Computed values

Task: estimate the transition-state theory on HSE06-D3(BJ)//r²SCAN+rVV10 result for SnCl4 adsorbed on methylated a-SiO2 (SiOCH model) with 2.8 Si-CH3 and 1.4 OH per nm² (1.45 nm² surface unit cell) (remark: not checked against measurements; one patch of a glass that a learned potential made; the slab may have a lower form).
Answer: activation energy of non-dissociative desorption at 250 °C (Arrhenius) 0.55 eV, log10(k_des/s⁻¹) for molecular desorption at 150 °C 10.2, log10(k_des/s⁻¹) for molecular desorption at 250 °C 11.5, log10(k_des/s⁻¹) for molecular desorption at 350 °C 12.3 and log10(k_des/s⁻¹) for molecular desorption at 450 °C 12.9

Q: What does transition-state theory on rev-vdW-DF2//r²SCAN+rVV10 give for (cyclopentadienyl)tris(dimethylamido)hafnium adsorbed on a full inhibitor layer of diethyl sulfide (bound by Et2S → C2H5S* + C2H5*; 2.5 per nm²) on clean Ru(0001) (1.57 nm² surface unit cell) (remark: not checked against measurements; with estimated vibrations)?
A: The activation energy of non-dissociative desorption at 250 °C (Arrhenius) is 0.66 eV, the log10(k_des/s⁻¹) for molecular desorption at 150 °C is 11.2 and the log10(k_des/s⁻¹) for molecular desorption at 250 °C is 12.7.